When the (010) surface of Ir$_{3}$Co$_{4}$ (No. 2) (film 10.4 angstroms in thickness) is calculated with HSE (remark: doubtful), the electron work function is 4.74 eV. When BaIn2P2 (C2/m) is calculated with HSE, the computed band gap E$_{g}$ is 0.66 eV. We ran GGA-PBEsol on the (110) surface of HfZrMoZn (P4mm) (9.5 Å film) and found that its near-Fermi-level density of states (DOS, window half-width ≈ 0.2 eV) is 0.988 states/eV per atom. We ran HSE on Hf$_{3}$Co$_{2}$Ga$_{4}$ (No. 143) and found that its near-Fermi-level density of states (DOS, window half-width ≈ 0.4 eV) is 0.343 states/eV per atom.